- Sc2GeO4 (space group Fd-3m), at 16 GPa: PET-OMat-S (machine-learned potential) average volume per atom 12.2 Å^3/atom
- La₂TiZnAs₂O₂ (space group P4̄m2, No. 115): PBEsol average volume per atom 18.6 Å^3/atom